- GaPSe4 in P-42c, No. 112: strained cells' levels (r2SCAN, without spin-orbit coupling) deformation potential constant E1 for electrons 2.1 eV
- 3C-Ag: DFT (r2SCAN) magnetic moment 0.0 μB/atom